1. monoclinic Cs5Mn2S6 (C2/c, monoclinic): r2SCAN+rVV10 Mn 3d PDOS at EF (states/eV/Mn atom) 1.42, S 3p PDOS at EF (states/eV/S atom) 0.82